DFT results

* amorphous Al2SiO5, one Ar atom: rev-vdW-DF2 on r2SCAN+rVV10 geometries (remark: not checked against measurements; a learned potential made the glass; in some cells counted from a lower form of the glass) overall diffusion barrier along the optimal minimum-energy path (MEP) through the glass, referenced to the lowest-energy site (5-cell median) 3.26 eV